Calculated properties

CsSrSiO₄H (P2₁, #4); r2SCANh, of the electrons alone, at long wavelengths; birefringence magnitude 0.045; refractive index n 1.567
TiCu₄Te₄ (I4̄2m, #121); Boltzmann equation in r2SCAN; relative coherence contribution to the lattice thermal conductivity at 300 K (BTE, r2SCAN) 2.15 %; highest-to-lowest directional ratio of lattice thermal conductivity κl at 300 K obtained by solving the BTE with r2SCAN force constants 1.17; smallest eigenvalue of the κL tensor at 300 K (r2SCAN-BTE) 3.40 W m-1 K-1; mean ratio of phonon line width to phonon frequency at 300 K (DFT-BTE, r2SCAN) 2.12 %; lattice thermal conductivity (κxx + κyy + κzz)/3 at 300 K in r2SCAN 3.8 W m-1 K-1
orthorhombic perovskite ZrCaS₃; r2SCAN; formation energy from the elements -2.04 eV/atom
pyrite-type ZnSe₂ (Pa3̄, #205); HSEsol; formation energy from the elements -0.47 eV/atom
Ga₃CuAs₂Te₂ (P4̄m2, #115); HSE06; net spin moment 0.00 μB/atom
HfS₂O₈ (Pnma, #62); a fit to the RPA's screening (on r2SCAN's bands); inverse range of the dielectric screening 1.40 Å⁻¹
SnHgAg₂TeSe₃ (Cm, #8); HSE06; net spin moment 0.00 μB/atom
ZrMgLi₂O₄ (1 0 1) surface (I4̄m2, #119); r2SCAN; specific surface energy 1.13 J/m²
Co₂Si₃ (101̄0) surface (P6₃/mmc, #194), spin polarization neglected; r2SCAN; work function 4.94 eV
Pd₅La (Cmmm, #65); r2SCAN; formation energy from the elements -0.54 eV/atom
La₂Ba₂Se₅ (Cmce, #64); r2SCAN with independent particles and HSE06's gap, at long wavelengths; long-wavelength birefringence in the independent-particle approximation 0.040; static refractive index in the independent-particle approximation 2.53
WZn₂O₄ (0 1 0) surface (Imm2, #44); r2SCAN (remark: perhaps lowered by a distortion); specific surface energy 1.41 J/m²